{"compound": "cubic Cu₇Ge", "space_group": "Fm-3m, no. 225", "method": "DFT-r2SCAN", "average Cu vibrational frequency ωav [cm^-1]": 159, "average Ge vibrational frequency ωav [cm^-1]": 156}
{"compound": "tetragonal BaNbO₂N", "space_group": "P4mm, no. 99", "method": "DFT-r2SCAN", "formation energy relative to the convex hull [meV atom⁻¹]": 25, "cohesive energy [eV atom⁻¹]": 6.31, "theoretical density [g/cm³]": 6.26}